DFT results

TaNbW2 [P2/m]
functional: SevenNet-0 (machine-learned potential)
bulk modulus: 251 GPa